Calculated properties

HCO* → CH* + O* on Rh(111); harmonic transition-state theory on RPBE//rev-vdW-DF2; log10 of the forward rate constant in s⁻¹ at 200 °C -1.5; log10 of the forward rate constant in s⁻¹ at 300 °C 1.0; log10 of the forward rate constant in s⁻¹ at 400 °C 2.8; log10 of the reverse rate coefficient in s⁻¹ per surface site at 300 °C, for unit coverages of the reacting species -1.3
4H-SiC, phosphorus-hydrogen pair (P_C–H_i), most favourable atomic arrangement for each defect charge; DFT-HSE06 (remark: the pair may not be bound; not checked against measurements); ΔE_form at ε_vol = -1.5% (hydrostatic), q = +2, EF at VBM 311 meV; formation energy at -2% (001) biaxial strain relative to the unstrained crystal, charge state +2, Fermi level at the valence band maximum 876 meV; formation energy at +2% (001) biaxial strain relative to the unstrained crystal, charge state +2, Fermi level at the valence band maximum -493 meV; formation enthalpy change of the defect in charge state +2 with uniaxial loading along [100] to -1% strain, preferred orientation, Fermi energy at the valence-band edge 263 meV; formation enthalpy change of the defect in charge state +2 with uniaxial loading along [100] to +1% strain, preferred orientation, Fermi energy at the valence-band edge -75 meV
GaAs (110) surface (space group F-43m), bulk cleaved between layers separated by 2.00 Å, 18.0 Å slab with Ga and As in each outermost layer, after relaxation in the 1×1 cell, Ga lying 0.68 Å inward of the outermost atom; DFT-r2SCAN; out-of-plane displacement Δz from the bulk site (positive outward) -0.45 Å; lateral atomic relaxation from the bulk-truncated position 0.40 Å; Bader charge 0.66 e; d_min(Ga-As) 2.423 Å
β-Si3N4, nitrogen vacancy (V_N), N site, CN = 3 (Si), d_avg = 1.74 Å, M = 0 μB (q = -1), 1 μB (q = -2), metastable at q = -2; DD-r2SCAN (remark: such values missed their lab check); vertical transition energy for radiative electron capture, initial charge state -1 0.50 eV; E_opt (vertical), electron photoionization to the conduction band from charge -2 2.28 eV; Eem^vert (h⁺ capture, initial q = -2) 4.67 eV; Franck-Condon photoionization energy for hole release from charge -1 6.45 eV
slab model of the orthorhombic Pca21 ZrO2 (011) surface (free-standing, 8 cation layers), polar axis along c, under -3% biaxial strain, clean surfaces labeled by the as-cut polarization; HSE06 on r2SCAN+rVV10 geometries (remark: not checked against measurements); ΔE_bulk of the parent crystal at the same strain vs. the strain-free m-phase (P21/c) 129.7 meV per cation
amorphous InGaZnO_x (In/Ga/Zn molar ratio 3/1/1), Ga atom (bonded to 4 O; to 5 O without the defect; 2.30 Å from the defect) at an O vacancy (charge +2; the missing O was bonded to 1 In and 2 Ga; nearest metals Ga at 2.0 Å, In at 2.1 Å, Ga at 2.3 Å, Zn at 2.7 Å and In at 3.4 Å); DFT-r2SCAN (remark: such values missed their lab check; a learned potential made the glass); C_Q(⁷¹Ga) -13.7 MHz; EFG tensor asymmetry 0.44
low-density a-InGaZnO4 (ρ = 5.53 g/cm³), Zn atom (bonded to 3 O and 1 H; to 4 O without the defect; 1.77 Å from the defect) at an O vacancy holding one H (charge +1; as H on metal; the missing O was bonded to 2 In, 1 Ga and 1 Zn; nearest metals Ga at 1.7 Å, Zn at 2.0 Å, In at 2.6 Å, In at 2.9 Å and Ga at 3.2 Å); DFT-r2SCAN (remark: such values missed their lab check; a learned potential made the glass); ⁶⁷Zn NMR quadrupolar coupling parameter C_Q -24.5 MHz; EFG tensor asymmetry 0.70
an adlayer of atomic W on Si-terminated tetragonal WSi2(112), 1.24 nm² cell; r2SCAN+rVV10//rev-vdW-DF2 (remark: not checked against measurements; the surface itself rearranges; at best metastable in rev-vdW-DF2; lies above a mixture of thinner and denser layers in rev-vdW-DF2; may be far too high, as forms that rebuild the surface were set aside); mean energy of formation per adsorbate from W(s) at 8.0 per nm² 1.13 eV; mean energy of formation per adsorbate from W(s) at 12.9 per nm² 1.11 eV; mean energy of formation per adsorbate from W(s) at 14.5 per nm² 1.11 eV
BO* → B* + O* on Al-terminated Al3Ti(110); harmonic transition-state theory on rev-vdW-DF2 (remark: this method missed its lab check on barriers; the surface itself rearranges); log10 of the reverse rate coefficient in s⁻¹ per surface site at 300 °C, for unit coverages of the reacting species 4.7
TiSi (space group Pnma), one F atom captured by the Ti monovacancy; RPBE on rescaled r2SCAN geometries (remark: not checked against measurements); common logarithm of the vacancy content per matrix atom that puts half of the F in F–vacancy complexes at 100 °C -20.0; common logarithm of the vacancy content per matrix atom that puts half of the F in F–vacancy complexes at 400 °C -11.4; common logarithm of the vacancy content per matrix atom that puts half of the F in F–vacancy complexes at 800 °C -7.4
bixbyite In2O3, indium monovacancy (V_In), In site with C2 symmetry, charge state -3, free-carrier scattering neglected, defect concentration 1 × 10²⁰ cm⁻³; HSE06 (partly with r2SCAN force constants) + T-matrix and Boltzmann transport (remark: the same calculation in r2SCAN missed its lab check on dopants that give free carriers; the defect's scattering is probably a little low; the change in the bonds probably reaches beyond the atoms calculated; a lower structure may have been missed; this charge state may not be the stable one); κL reduction at 300 K 22 %; thermal resistivity increment ΔW (300 K) 23 m K/kW
Sr2TiO4:La,Na (RP structure, 1 La_Sr and 1 Na_Sr per 4 f.u.), lowest arrangement found, stress-free, space group Cm, the ideal Ruddlesden-Popper cell's axes a ≤ b; DFT (LDA) (remark: not checked against measurements; includes local shifts around the defects); average polar displacement of Ti along a 0.000 Å; average b-axis polar displacement of titanium atoms 0.013 Å; average polar shift of Ti in the c direction 0.051 Å
otherwise clean Si(001)-2×1, reaction OH* → O* + H* (decomposition of an adsorbed fragment; the group's H moves to a surface Si atom that is two bonds from its site, and its O atom bonds to a surface Si atom that is bonded to its site) at the two atoms of one dimer (Si-OH and Si-H), 2.36 nm² cell; RPBE//r2SCAN+rVV10 (remark: not checked against measurements); ΔrE 0.29 eV; ΔEr (product at best site found) -0.42 eV
Langmuir–Hinshelwood step MoI* + H* → Mo* + HI* on Si-terminated tetragonal MoSi2(112); rev-vdW-DF2; dTS(Mo-I), breaking bond 4.75 Å; I-H separation at the saddle point for the nascent bond 1.82 Å; rigid-slab imaginary frequency at the first-order saddle point, given as a positive number 47 cm⁻¹; transition-state net Bader charge of the adsorbate -0.20 e; ZPE correction to Ea,fwd -0.10 eV
wurtzite AlN with 29.2% Sc on the cation sublattice, stress-free, single Al34Sc14N48 special quasirandom structure, lowest-barrier path found without constraints for polarization reversal in 48 formula units; r2SCAN+rVV10 (remark: not checked against measurements); switching barrier Eb 69.9 meV per formula unit
gaseous Mg(NMe2)2, name: bis(dimethylamido)magnesium; ωB97M-V//ωB97X-D3(BJ); Mg 3s weight in the excess-electron MO of the relaxed anion 54 %; N 2p weight in the excess-electron MO of the relaxed anion 6 %; N 2s weight in the excess-electron MO of the relaxed anion 5 %; weight of the relaxed anion's excess-electron orbital outside the span of the occupied free-atom shells 32 %; r.m.s. radius of the attached electron's orbital in the geometry-optimised anion 2.5 Å
m-HfO2 (-111) slab in vacuum (P21/c, 5 cation layers), 2 O replaced by NH on each surface per 44 Å² cell; r2SCAN+rVV10 (remark: not checked against measurements; sensitive to the arrangement of H; the k-mesh can miss a band edge); mean IE of the two faces 5.61 eV; Eea averaged over the two sides 1.47 eV; computed band gap (counting any surface states) 4.14 eV
gas-phase silylation reaction AlCl3 + SiH4 → Al(SiH3)Cl2 + HCl; PBE0-D3(BJ)//ωB97X-D3(BJ) (remark: not checked against measurements); ΔH‡ (298 K, singlet path, vs. separated reactants) 130.9 kJ mol⁻¹
HF2⁻-induced splitting of Si(OH)3-SnH3 (SiGeSn model cluster) at its Si–Sn bond under aqueous conditions, associative pathway, 3 additional explicit waters, etchant concentration 1 mol/L; LC-ωPBE-D3(BJ)/SMD//B3LYP-D4 (remark: this method missed its lab check; in ωB97M-V/SMD it lies below a neighboring minimum, so is no barrier from that side); free energy of the second transition state (Si–Sn bond breaking) relative to the isolated reactants at 25 °C 43.3 kJ mol⁻¹
wurtzite GaN (space group P63mc), Au on Ga's site; DD-RSH-CAM; shortest Au–N bond length, q = -2 2.16 Å; magnitude of the Au displacement from its lattice site for defect charge -2 0.35 Å
a-SiO2 with a surface OH coverage of 4.1 per nm², reaction O-H* + HfCl4 → O-HfCl3* + HCl at a full inhibitor layer of methanesulfonic acid (bound by MeSO3H + OH* → CH3SO3* + H2O; 3.4 per nm²), less one molecule per cell,, cell footprint 1.45 nm², gas pressure set to 10 Pa; transition-state theory on HSE06-D3(BJ)//r2SCAN+rVV10 (remark: not checked against measurements; one patch of a glass that a learned potential made; the slab has a lower form; with estimated vibrations); log10 of the site-normalized net reaction rate in s⁻¹ at 150 °C, with competing channels neglected 2.7; log10 of the site-normalized net reaction rate in s⁻¹ at 250 °C, with competing channels neglected 3.0; log10 of the site-normalized net reaction rate in s⁻¹ at 350 °C, with competing channels neglected 2.4
gas-phase reaction MoCpMe(CO)3 + H2 → MoCpH(CO)3 + CH4; ωB97M-V//PBE0-D3(BJ) (remark: not checked against measurements; oxidative addition wasn't searched); single-step enthalpy of the transition state relative to separated reactants at 298 K 200.5 kJ mol⁻¹; single-step activation free energy from separated reactants at 298 K and 1 bar 230 kJ mol⁻¹; single-step activation free energy from separated reactants at 500 K and 1 bar 252 kJ mol⁻¹; single-step activation free energy from separated reactants at 700 K and 1 bar 274 kJ mol⁻¹
gas-phase silylation WH2Cp2 + Si2H6 → WH(SiH3)Cp2 + SiH4; transition-state theory with Eckart tunneling on PW6B95-D3(BJ)//ωB97X-D3(BJ) (remark: not checked against measurements; a lower saddle may exist); log10 k_HPL at 100 °C (k in cm³/molecule/s) -37.9; log10 k_HPL at 200 °C (k in cm³/molecule/s) -32.9; log10 k_HPL at 300 °C (k in cm³/molecule/s) -29.6; log10 k_HPL at 400 °C (k in cm³/molecule/s) -27.3
Si0.5Ge0.5(100), with OH on each dimer's Si and H on its Ge, on alternate sides of the row, O atom (bonded to 2 Si of the surface; accepting an H bond from O) of reacted H2O2 (split into O (on Si), OH (on Si) and H2O (with OH from the slab, with no bond to the surface)), coverage 0.82 per nm²; PBEsol ΔSCF on r2SCAN+rVV10 geometries (remark: not checked against measurements; one random arrangement of the alloy; other products may be lower); chemical shift ΔEb of the O 1s photoelectron line, referred to O attached to H and a second O in gas-phase H2O2 -5.09 eV